MACE-MPA-0 (machine-learned potential) run on AgSbS (Pnma), N substituting for S, 1 in 8 finished: substitutional energy = 2.35 eV
LDA run on trigonal Ga₇AlP₄As₄ (#156), substitutional germanium impurity at the arsenic site (site 4 of 4), 1 in every 12 substituted (remark: doubtful: it includes the strain energy of another functional's geometry) finished: substitutional energy = 1.15 eV
rVV10 run on monoclinic Ge₂SnF₈ (#12), substitutional sulfur impurity at the fluorine site (site 3 of 3), 1 in every 24 substituted (remark: doubtful: the cell isn't fully relaxed) finished: substitutional energy = 4.01 eV
MACE-MPA-0 (machine-learned potential) run on tetragonal Y₂Ni₃ZnGe₄ (#115), substitutional indium impurity at the zinc site, 1 in every 4 substituted finished: substitutional energy = 0.70 eV